First-principles data

wurtzite GaN with In on 8.33% of the cation sites, (0001) film at +2% biaxial strain, one quasi-random Ga44In4N48 cell
functional: r2SCAN+rVV10
mean in-plane Born effective charge of Ga (plane normal to c): 2.68 e
mean BEC of Ga along c: 2.79 e
mean in-plane Born effective charge of In (plane normal to c): 2.77 e
mean BEC of In along c: 2.96 e
mean in-plane Born effective charge of N (plane normal to c): -2.69 e
mean BEC of N along c: -2.80 e

CH3C(C)CH2* dissociation to CH3C(C)CH* + H* at the (10-11) surface of ruthenium
functional: optB88-vdW//rev-vdW-DF2
remark: the same calculation in rev-vdW-DF2 missed its lab check
activation barrier relative to the adsorbed reactant: 0.34 eV

beta-Si3N4, Au-on-Si substitution (Au_Si), in its lowest form at each charge
functional: hybrid DFT (HSE06)
remark: the supercell may bias an open shell's anisotropy; not checked against measurements
thermodynamic transition level ε(-2/-3) relative to the valence band maximum at a hydrostatic volumetric strain of -1.5%: 3.312 eV
thermodynamic transition level ε(-2/-3) relative to the valence band maximum at a hydrostatic volumetric strain of +1.5%: 3.366 eV
ε(-2/-3) − E_VBM at -2% biaxial (001) strain: 3.305 eV
ε(-2/-3) − E_VBM at +2% biaxial (001) strain: 3.328 eV
ε(-2/-3) − E_VBM for the lowest-energy orientation under [100] uniaxial stress at -1% strain: 3.347 eV
ε(-2/-3) − E_VBM for the lowest-energy orientation under [100] uniaxial stress at +1% strain: 3.368 eV

4H-SiC, interstitial F paired with an As-on-Si substitution (F_i–As_Si), in its lowest form at each charge
functional: DD-r2SCAN
remark: the pair may not be bound; not checked against measurements
(2+/0) charge transition level above the VBM: 0.59 eV
d(ET − EV)/dp, +2/0 level: -5 meV/GPa
pressure coefficient of EC − ε(+2/0): 8 meV/GPa